Simulation summary

| crystal | system | method | remark | result |
|---|---|---|---|---|
| conversion of H₂O and Ge(OH)₃(SiH₃) to Ge(OH)₄ and SiH₄ in an aqueous medium | 1 M undissociated species in pure water, implicit solvent only | r2SCAN-D4/SMD//B3LYP-D4 | checked against only a few measurements | Gibbs energy of reaction at 25 °C -29.5 kJ/mol |
| conversion of HF and GeF(OH)₂(OSiH₃) to SiH₃(OH) and GeF₂(OH)₂ in an aqueous medium | 1 M undissociated species in pure water, implicit solvent only | ωB97M-V/C-PCM//B3LYP-D4 | checked against only a few measurements | Gibbs energy of reaction at 25 °C -11.9 kJ/mol |
| aqueous reaction H3FO6Si4 (SMILES F[Si]12O[SiH]3O[SiH](O[SiH](O3)O1)O2) + H3PO4 → H6FO10PSi4 (SMILES O=P(O)(O)O[Si]1(F)O[SiH]2O[SiH](O)O[SiH](O2)O1) | 1 M undissociated species in pure water, implicit solvent only | ωB97M-V/SMD//B3LYP-D4 | checked against only a few measurements | Gibbs energy of reaction at 25 °C -50.1 kJ/mol; electronic energy of reaction -98.4 kJ/mol |
| conversion of CH₃C(O)OOH and SiH(SiH₃)₂(OSiH₃) to CH₃COOH and SiH(SiH₃)(OSiH₃)₂ in an aqueous medium | 1 M undissociated species in pure water, implicit solvent only | LC-ωPBE-D3(BJ)/SMD//B3LYP-D4 | checked against only a few measurements | Gibbs energy of reaction at 25 °C -521.2 kJ/mol |
| aqueous reaction Si(NH2)3(NHSi(NH2)3) + H3PO4 → Si(NH2)4 + Si(NH2)3(OP(O)(OH)2) | 1 M undissociated species in pure water, implicit solvent only | DLPNO-CCSD(T)/CBS//B3LYP-D4 plus ωB97M-V/SMD solvation | checked against only a few measurements | Gibbs energy of reaction at 25 °C -77.9 kJ/mol |
| formation of In(OH)₂(NH₂)(H₂O) and InF(OH)₂(H₂O) from H₂O and In(OH)₂(NHInF(OH)(H₂O))(H₂O) in aqueous solution | 1 M undissociated species in pure water, implicit solvent only | PBE0-D3(BJ)/SMD//B3LYP-D4 | checked against only a few measurements | Gibbs energy of reaction at 25 °C 12.4 kJ/mol |
| formation of GaF(OH)₂(H₂O) and Zn(OH)₂(H₂O)₂ from HF and Zn(OH)(OGa(OH)₂(H₂O))(H₂O)₂ in aqueous solution | 1 M undissociated species in pure water, implicit solvent only | r2SCAN-D4/SMD//B3LYP-D4 | checked against only a few measurements; the continuum hydrates HF too weakly | Gibbs energy of reaction at 25 °C 28.4 kJ/mol |
| conversion of H₂O₂ and Ge(OH)₂(OGeH₃)₂ to Ge(OH)₂(OOH)(OGeH₃) and GeH₃(OH) in an aqueous medium | 1 M undissociated species in pure water, implicit solvent only | LC-ωPBE-D3(BJ)/SMD//B3LYP-D4 | checked against only a few measurements | Gibbs energy of reaction at 25 °C 19.6 kJ/mol |
| conversion of H₂O₂ and Ge(OH)₂(SiH₃)₂ to Ge(OH)₂(OOH)(SiH₃) and SiH₄ in an aqueous medium | 1 M undissociated species in pure water, implicit solvent only | ωB97M-V/SMD//B3LYP-D4 | checked against only a few measurements | Gibbs energy of reaction at 25 °C -30.6 kJ/mol; electronic energy of reaction -24.6 kJ/mol |
| aqueous reaction HF + H15FSi10 (SMILES F[SiH]1[SiH]2[SiH2][SiH]3[SiH2][SiH]([SiH2]2)[SiH2][SiH]1[SiH2]3) → H16F2Si10 (SMILES F[SiH](F)[SiH]1[SiH2][SiH]2[SiH2][SiH2][SiH2][SiH]([SiH2]2)[SiH2]1) | 1 M undissociated species in pure water, implicit solvent only | DLPNO-CCSD(T)/CBS//B3LYP-D4 plus ωB97M-V/SMD solvation | checked against only a few measurements; the continuum hydrates HF too weakly | Gibbs energy of reaction at 25 °C -82.5 kJ/mol |
| the aqueous reaction HF + Ge(OH)4 → H2O + GeF(OH)3 | undissociated molecules at 1 mol/L in pure water, no explicit solvent | PBE0-D3(BJ)/SMD//B3LYP-D4 | checked against only a few measurements; the continuum hydrates HF too weakly | Gibbs energy of reaction at 25 °C -20.6 kJ/mol |
| reaction H₃PO₄ + Zr(OH)₃(NH₂) → NH₃ + Zr(OH)₃(OP(O)(OH)₂) in water | 1 M undissociated species in pure water, implicit solvent only | LC-ωPBE-D3(BJ)/SMD//B3LYP-D4 | checked against only a few measurements | Gibbs energy of reaction at 25 °C -91.5 kJ/mol |
| the aqueous reaction HOOCCOOH + Sn(OH)3(OGa(OH)2(H2O)) → Sn(OH)3(OC(O)(C(O)(OH))) + Ga(OH)3(H2O) | undissociated molecules at 1 mol/L in pure water, no explicit solvent | r2SCAN-D4/SMD//B3LYP-D4 | checked against only a few measurements | Gibbs energy of reaction at 25 °C -3.2 kJ/mol |
| conversion of H₂O and GeH₃(GeH₃) to GeH₄ and GeH₃(OH) in an aqueous medium | 1 M undissociated species in pure water, implicit solvent only | ωB97M-V/C-PCM//B3LYP-D4 | checked against only a few measurements | Gibbs energy of reaction at 25 °C 4.6 kJ/mol |
| formation of Al(OH)₂(NH₂)(H₂O) and AlF(OH)₂(H₂O) from HF and Al(OH)₂(NHAl(OH)₂(H₂O))(H₂O) in aqueous solution | 1 M undissociated species in pure water, implicit solvent only | LC-ωPBE-D3(BJ)/SMD//B3LYP-D4 | checked against only a few measurements; the continuum hydrates HF too weakly | Gibbs energy of reaction at 25 °C -86.6 kJ/mol |
| conversion of HCl and Ti(OH)₃(NH₂) to NH₃ and TiCl(OH)₃ in an aqueous medium | 1 M undissociated species in pure water, implicit solvent only | ωB97M-V/SMD//B3LYP-D4 | checked against only a few measurements | Gibbs energy of reaction at 25 °C -49.4 kJ/mol; electronic energy of reaction -42.6 kJ/mol |
| conversion of SiF₃(OSiH₃) and NH₃ to SiF₃(NH₂) and SiH₃(OH) in an aqueous medium | 1 M undissociated species in pure water, implicit solvent only | ωB97M-V/SMD//B3LYP-D4 | checked against only a few measurements | Gibbs energy of reaction at 25 °C 32.6 kJ/mol; electronic energy of reaction 39.7 kJ/mol |
| conversion of CH₃C(O)OOH and Ge(OH)(SiH₃)₃ to CH₃COOH and Ge(OH)(SiH₃)₂(OSiH₃) in an aqueous medium | 1 M undissociated species in pure water, implicit solvent only | PBE0-D3(BJ)/SMD//B3LYP-D4 | checked against only a few measurements | Gibbs energy of reaction at 25 °C -418.7 kJ/mol |
| conversion of CH₃C(O)OOH and SiHF₂(SiH₃) to CH₃COOH and SiHF₂(OSiH₃) in an aqueous medium | 1 M undissociated species in pure water, implicit solvent only | LC-ωPBE-D3(BJ)/SMD//B3LYP-D4 | checked against only a few measurements | Gibbs energy of reaction at 25 °C -544.7 kJ/mol |
| reaction of SiF₃(N(SiH₃)₂) with HCl in water to yield SiF₃Cl and SiH₃(NHSiH₃) | 1 M undissociated species in pure water, implicit solvent only | PBE0-D3(BJ)/SMD//B3LYP-D4 | checked against only a few measurements | Gibbs energy of reaction at 25 °C -8.5 kJ/mol |
| reaction H₃PO₄ + Si(OH)(OSiH₃)₂(NHSiH₃) → Si(OH)(OSiH₃)(NHSiH₃)(OP(O)(OH)₂) + SiH₃(OH) in aqueous solution | 1 M undissociated species in pure water, implicit solvent only | DLPNO-CCSD(T)/CBS//B3LYP-D4 plus ωB97M-V/SMD solvation | checked against only a few measurements | Gibbs energy of reaction at 25 °C 10.0 kJ/mol |
| the aqueous reaction CH3C(O)OOH + SiH(OH)(GeH3)2 → CH3COOH + SiH(OH)(GeH3)(OGeH3) | undissociated molecules at 1 mol/L in pure water, no explicit solvent | DLPNO-CCSD(T)/CBS//B3LYP-D4 plus ωB97M-V/SMD solvation | checked against only a few measurements | Gibbs energy of reaction at 25 °C -462.4 kJ/mol |
| conversion of H₂O₂ and GeCl₂(OH)(OGeH₃) to GeCl₂(OH)(OOH) and GeH₃(OH) in an aqueous medium | 1 M undissociated species in pure water, implicit solvent only | ωB97M-V/C-PCM//B3LYP-D4 | checked against only a few measurements | Gibbs energy of reaction at 25 °C 24.9 kJ/mol |
| the aqueous reaction H2O + In(OH)2(NH2)(H2O) → NH3 + In(OH)3(H2O) | undissociated molecules at 1 mol/L in pure water, no explicit solvent | r2SCAN-D4/SMD//B3LYP-D4 | checked against only a few measurements | Gibbs energy of reaction at 25 °C 33.9 kJ/mol |
| formation of YF₃(H₂O) and Y(OH)₃(H₂O) from HF and Y(OH)₂(OYF₂(H₂O))(H₂O) in aqueous solution | 1 M undissociated species in pure water, implicit solvent only | ωB97M-V/SMD//B3LYP-D4 | checked against only a few measurements; the continuum hydrates HF too weakly | Gibbs energy of reaction at 25 °C -35.1 kJ/mol; electronic energy of reaction -12.7 kJ/mol |
| conversion of CH₃C(O)OOH and Si(OH)(GeH₃)₃ to CH₃COOH and Si(OH)(GeH₃)₂(OGeH₃) in an aqueous medium | 1 M undissociated species in pure water, implicit solvent only | r2SCAN-D4/SMD//B3LYP-D4 | checked against only a few measurements | Gibbs energy of reaction at 25 °C -428.7 kJ/mol |
| the aqueous reaction H2O + SiH(OH)(GeH3)(SiH3) → Si(OH)2(GeH3)(SiH3) + H2 | undissociated molecules at 1 mol/L in pure water, no explicit solvent | ωB97M-V/C-PCM//B3LYP-D4 | checked against only a few measurements | Gibbs energy of reaction at 25 °C -83.0 kJ/mol |
| the aqueous reaction HCl + Si(OH)3(OB(OH)2) → BCl(OH)2 + Si(OH)4 | undissociated molecules at 1 mol/L in pure water, no explicit solvent | DLPNO-CCSD(T)/CBS//B3LYP-D4 plus ωB97M-V/SMD solvation | checked against only a few measurements | Gibbs energy of reaction at 25 °C 25.6 kJ/mol |
| conversion of HOCl and SiH(SiH₃)₃ to HCl and Si(OH)(SiH₃)₃ in an aqueous medium | 1 M undissociated species in pure water, implicit solvent only | ωB97M-V/SMD//B3LYP-D4 | checked against only a few measurements | Gibbs energy of reaction at 25 °C -306.9 kJ/mol; electronic energy of reaction -312.9 kJ/mol |
| aqueous reaction H2O + [Si(OH)3(OAl(OH)3)]⁻ → Si(OH)4 + [Al(OH)4]⁻ | 1 M undissociated species in pure water, implicit solvent only | ωB97M-V/SMD//B3LYP-D4 | checked against only a few measurements | Gibbs energy of reaction at 25 °C 23.9 kJ/mol; electronic energy of reaction 47.0 kJ/mol |
| conversion of CH₃C(O)OOH and GeF₃(GeH₃) to CH₃COOH and GeF₃(OGeH₃) in an aqueous medium | 1 M undissociated species in pure water, implicit solvent only | r2SCAN-D4/SMD//B3LYP-D4 | checked against only a few measurements | Gibbs energy of reaction at 25 °C -321.0 kJ/mol |
| the aqueous reaction Si(CH3)(OSiH3)3 + H3PO4 → Si(CH3)(OSiH3)2(OP(O)(OH)2) + SiH3(OH) | undissociated molecules at 1 mol/L in pure water, no explicit solvent | DLPNO-CCSD(T)/CBS//B3LYP-D4 plus ωB97M-V/SMD solvation | checked against only a few measurements | Gibbs energy of reaction at 25 °C 9.0 kJ/mol |